As$_2$SSe$_2$ (R-3m), +2.4% [11-20] uniaxial strain, lateral dimensions fixed
functional: PET-OMat-S+D3(BJ) (machine-learned potential)
energy relative to the unstrained cell: 4.011 meV/atom
uniaxial stress, positive in tension: 2.331 GPa

Zr4Ir4Si3Ge (Pm), -3% uniaxial strain along [100]
functional: MACE-MPA-0 (machine-learned potential)
energy relative to the unstrained cell: 9.485 meV/atom
uniaxial stress, positive in tension: -6.090 GPa

Zr$_2$TiS$_2$Se$_4$ (P3m1), ε$_{biax}$ = +2% in the (0001) plane, all other strains zero
functional: r²SCAN+D3(BJ)-ATM
energy relative to the unstrained cell: 8.394 meV/atom
mean in-plane stress, positive in tension: 2.788 GPa

Si$_2$C$_3$ (C2/m), uniaxially strained by +1% along [100]
functional: GFN1-xTB (tight binding)
energy relative to the unstrained cell: 1.009 meV/atom
uniaxial stress, positive in tension: 2.953 GPa

Mg7MnO8 (P4/mmm), +0.5% uniaxial strain along [110]
functional: MACE-MPA-0+D3(BJ) (machine-learned potential)
energy relative to the unstrained cell: 0.198 meV/atom
uniaxial stress, positive in tension: 1.302 GPa

Ba$_2$ZnAsBi (P2$_1$/m), ε$_{biax}$ = -3% in the (010) plane
functional: r²SCAN
energy relative to the unstrained cell: 12.43 meV/atom
mean in-plane stress, positive in tension: -1.798 GPa

HgI (I4/mmm), -3% biaxial strain in the (001) plane
functional: r²SCAN+D3(BJ)
energy relative to the unstrained cell: 6.434 meV/atom
mean in-plane stress, positive in tension: -1.012 GPa

intermetallic Pt$_8$Al (I4/mmm), uniaxially strained by -3% along [001]
functional: MEAM (force field)
energy relative to the unstrained cell: 6.029 meV/atom
uniaxial stress, positive in tension: -4.125 GPa